Compound, Symmetry, System, Theory, Remark, Result
monoclinic Pt4Au, "C2/m, no. 12", -, r2SCAN, -, electronic density of states near the Fermi level (within about 0.4 eV) 1.205 states/eV per atom; Hill shear modulus 48.50 GPa; VRH-averaged elastic modulus E 136.4 GPa; Voigt-Reuss-Hill Poisson ratio ν_VRH 0.406; longitudinal acoustic velocity (polycrystalline average) 3.855 km s⁻¹; isotropic aggregate VS 1.532 km s⁻¹
rhombohedral CaCu4P2, "R-3m, no. 166", "point defect O_P, 1 in 8", PBEsol, -, electronic density of states near the Fermi level (within about 0.4 eV) 0.212 states/eV per atom
TiIrSi, Pnma, "Hf substituting for Ti, 25% Hf", HSE06, -, electronic density of states near the Fermi level (within about 0.4 eV) 0.440 states/eV per atom
Heusler ScAg2In, -, "point defect Zn_Ag, 1 in 16", r2SCAN+SOC, -, electronic density of states near the Fermi level (within about 0.4 eV) 0.346 states/eV per atom
tetragonal TiMo5Al2, "P-4m2, no. 115", "point defect Zn_Al, 12.5% Zn", r2SCAN, -, electronic density of states near the Fermi level (within about 0.4 eV) 0.657 states/eV per atom
tetragonal RuNi8, "I4/mmm, no. 139", "point defect Ru_Ni^{×} (next to 11 Ni and 1 Ru), 27-atom cell", LDA, -, electronic density of states near the Fermi level (within about 0.4 eV) 1.623 states/eV per atom; DOS spin polarization near EF -18.49 %; largest atomic spin magnetic moment 0.740 Bohr magnetons
InBi, P-6m2, "Sn substituting for In, 1 in 18", SCAN+rVV10, "doubtful: the cells may differ in a second way, such as a distortion that only some of them made, so their differences needn't come from the stated change", electronic density of states near the Fermi level (within about 0.4 eV) 0.483 states/eV per atom
φ-AgIn2, -, "point defect Hf_In, 1 in 16", PBEsol, -, electronic density of states near the Fermi level (within about 0.4 eV) 0.418 states/eV per atom
monoclinic Ca2La2Ir, "P2/m, no. 10", "point defect Rh_Ir, 1 in 6", PBEsol, -, electronic density of states near the Fermi level (within about 0.4 eV) 0.959 states/eV per atom
tetragonal Au12CuIn3, "P4/mmm, no. 123", "point defect Cu_In^{×} (site 1 of 2), 32-atom cell", PBEsol, -, electronic density of states near the Fermi level (within about 0.4 eV) 0.326 states/eV per atom
orthorhombic Ti3SnC, "Cmcm, no. 63", "point defect Sn_C^{×}, 30-atom cell", HSE06, "doubtful: the average over energy may be far from the value at the Fermi level itself, and can even change the other way", electronic density of states near the Fermi level (within about 0.4 eV) 0.472 states/eV per atom
tetragonal Pd9Sn2Bi, "P4/mmm, no. 123", -, MS2, -, electronic density of states near the Fermi level (within about 0.4 eV) 0.364 states/eV per atom
trigonal Co3Ag2, "P3m1, no. 156", "point defect Pd_Ag (site 3 of 4), 25% Pd", PBEsol, -, electronic density of states near the Fermi level (within about 0.4 eV) 0.954 states/eV per atom; DOS spin polarization near EF -58.46 %; total magnetic moment per cell 10.03 Bohr magnetons; largest atomic spin magnetic moment 1.852 Bohr magnetons
tetragonal Pd9AuSn2, "P4/mmm, no. 123", "point defect v_Sn^{×}, 24-atom cell", PBEsol, -, electronic density of states near the Fermi level (within about 0.4 eV) 0.923 states/eV per atom
hexagonal TiIrGe, "P-62c, no. 190", "point defect Pb_Ge, 1 in 12", PBEsol, "doubtful: the average over energy may be far from the value at the Fermi level itself, and can even change the other way", electronic density of states near the Fermi level (within about 0.4 eV) 0.455 states/eV per atom
hexagonal cuprous phosphide, "P6_3cm, no. 185", -, HSE06, -, electronic density of states near the Fermi level (within about 0.4 eV) 0.083 states/eV per atom
B2 NiAl, Pm-3m, -, HSE06, -, electronic density of states near the Fermi level (within about 0.4 eV) 0.320 states/eV per atom
Ti2AlC MAX phase, "P6_3/mmc, no. 194", "point defect Si_C, 1 in 8", r2SCAN, -, electronic density of states near the Fermi level (within about 0.4 eV) 0.401 states/eV per atom
C15 ZrCo2, Fd-3m, "neutral Zr vacancy, 24-atom cell", WC, -, electronic density of states near the Fermi level (within about 0.4 eV) 1.389 states/eV per atom
tetragonal Nb2VO6, "P4_2/mnm, no. 136", "point defect Va_O^{×} (site 2 of 2), 36-atom cell", PBEsol, not the ground state, electronic density of states near the Fermi level (within about 0.4 eV) 0.427 states/eV per atom; DOS spin polarization near EF 44.20 %; total magnetic moment per cell 7.915 Bohr magnetons; largest atomic spin magnetic moment 1.573 Bohr magnetons
tetragonal YRuSi, "P4/nmm, no. 129", -, rMS-RPBEl, -, electronic density of states near the Fermi level (within about 0.4 eV) 0.600 states/eV per atom
tetragonal CaPt2O4, "P4_2/mmc, no. 131", "point defect Sb_Pt, 1 in 8", HSE06, -, electronic density of states near the Fermi level (within about 0.4 eV) 0.267 states/eV per atom
hexagonal Ta3ZnC2, "P6_3/mmc, no. 194", "point defect N_C, 1 in 16", r2SCAN, -, electronic density of states near the Fermi level (within about 0.4 eV) 0.386 states/eV per atom
tetragonal V4PdS8, "I-4m2, no. 119", -, r2SCAN, -, electronic density of states near the Fermi level (within about 0.4 eV) 0.930 states/eV per atom
rhombohedral LiRuO3, "R-3c, no. 167", "point defect Na_Li, 1 in 8", LDA, "doubtful: a missing or small moment may come from starting with too little spin, or none", electronic density of states near the Fermi level (within about 0.4 eV) 0.626 states/eV per atom
BaAu11Zn, C2/m, -, BEEF-vdW, -, electronic density of states near the Fermi level (within about 0.4 eV) 0.279 states/eV per atom
Nb3S4, P63/m, "Ti substituting for Nb, 1 in 12", r2SCAN+SOC, -, electronic density of states near the Fermi level (within about 0.4 eV) 0.377 states/eV per atom
cubic Co7Al, "Fm-3m, no. 225", "point defect Ir_Co (next to 12 Co), 1 in 28", HISS, -, electronic density of states near the Fermi level (within about 0.4 eV) 0.261 states/eV per atom; DOS spin polarization near EF -0.99 %; total magnetic moment per cell 44.62 Bohr magnetons; largest atomic spin magnetic moment 1.847 Bohr magnetons
rhombohedral Nb2V2C3, "R3m, no. 160", "point defect Ta_Nb (6-fold site), 1 in 8", mBEEF, -, electronic density of states near the Fermi level (within about 0.4 eV) 0.558 states/eV per atom
orthorhombic MgLa2Pd3As4, "C222, no. 21", "point defect Zn_Pd (4-fold site), 1 in 9", r2SCAN, -, electronic density of states near the Fermi level (within about 0.4 eV) 0.266 states/eV per atom
TiAl3-type Pd3In, -, "point defect Si_Pd (site 2 of 2), 1 in 24", BEEF-vdW, -, electronic density of states near the Fermi level (within about 0.4 eV) 0.422 states/eV per atom
tetragonal ZrPt12In3, "P4/mmm, no. 123", "point defect Cd_In (site 2 of 2), 1 in 6", LDA, -, electronic density of states near the Fermi level (within about 0.4 eV) 0.624 states/eV per atom